DFT results

- Co4Ni (space group Immm), (010) surface, 5.2 Å film: PBEsol net spin moment 1.55 μ_B/atom
- MoNbW (001) surface (space group C2/m), thickness t = 9.0 Å: PBEsol specific surface energy 3.35 J/m2
- CsBrF6 (space group R-3m), (11-20) surface, 5.8 Å film: HSE06 calculated minimum direct energy gap 5.234 eV
- BaCaCo₄Ga₈Mg₄Sr₂ (space group I4/mmm): r2SCAN volume per atom 20.5 Å3/atom